Simulation summary

Calculations on tetragonal ordered YNi<sub>2</sub>In<sub>0.5</sub>Ga<sub>1.5</sub> (space group P-4m2) with r2SCAN yield a formation energy of -0.5 eV atom⁻¹.